Calculated properties

P at the Sb position in chalcopyrite ZnSiSb$_{2}$ (1 in every 32 substituted) was studied in r2SCAN, where its length of lattice vector a equals 6.043 Å, its cell length c equals 11.89 Å, its mean dopant-site bond length (CN = 4) equals 2.372 Å and its atomic volume change ΔΩ/Ω$_{0}$ equals -1.115 %.